According to WC, a (110)-oriented surface of CuAu-type PtNi (9.5 Å film) (remark: doubtful: it includes the strain energy of another functional's geometry) has a specific surface energy of 2.56 J/m2. At the PBE level, a (100)-oriented surface of BAlN2 in Pmn21 (7.1 Å film) (remark: doubtful: it includes the strain energy of another functional's geometry) shows a specific surface energy of 0.85 J/m2. At the PBEsol level, a (001)-oriented surface of FeB in Pnma (7.9 Å film) shows a specific surface energy of 3.35 J/m2. According to vdW-DF-cx, a (001)-oriented surface of NiPd in Pmmn (21.6 Å film) (remark: doubtful: it includes the strain energy of another functional's geometry) has a specific surface energy of 2.22 J/m2. At the SevenNet-0 (machine-learned potential) level, the (010) surface of InGa2As3 in Imm2 (12.5 Å film) shows a specific surface energy of 0.47 J/m2. At the BLYP level, the (111) surface of Mo in Im-3m (8.1 Å film) (remark: doubtful: it includes the strain energy of another functional's geometry) shows a specific surface energy of 2.42 J/m2. Experiment gives Mo (Im-3m) a mean surface energy of 1.96 J/m² (at melting point). According to PBE, a (010)-oriented surface of Sc3Lu2N5 in Immm (9.2 Å film) has a specific surface energy of 1.17 J/m2. According to SCAN, the (001) surface of Fe2SbAsS2 in P-1 (10.8 Å film) (remark: doubtful: it includes the strain energy of another functional's geometry) has a specific surface energy of 1.14 J/m2. At the SevenNet-0 (machine-learned potential) level, the (001) surface of WCr2Si6 in C222 (12.8 Å film) shows a specific surface energy of 1.45 J/m2. According to LDA, a (0001)-oriented surface of hcp Cs (13.2 Å film) has a specific surface energy of 0.08 J/m2. According to PW91, a (001)-oriented surface of rock-salt ScN in Fm-3m (9.0 Å film) (remark: doubtful: it includes the strain energy of another functional's geometry) has a specific surface energy of 1.28 J/m2. At the PET-OMat-S (machine-learned potential) level, a (10-10)-oriented surface of 6H-ZnS (7.6 Å film) shows a specific surface energy of 0.73 J/m2. According to PET-OMAD-S (machine-learned potential), a (100)-oriented surface of α-KHF2 (5.5 Å film) has a specific surface energy of 0.20 J/m2. At the PET-MAD-S 1.6 (machine-learned potential) level, the (11-20) surface of In2Ga2As3Sb in R3m (4.2 Å film) shows a specific surface energy of 0.47 J/m2. At the MACE-MPA-0 (machine-learned potential) level, a (010)-oriented surface of ZnHg3Cd2Te6 in Cm (20.2 Å film) shows a specific surface energy of 0.11 J/m2. According to PBE, the (11-20) surface of InGaNAs in P3m1 (5.6 Å film) (remark: doubtful: it includes the strain energy of another functional's geometry) has a specific surface energy of 0.62 J/m2.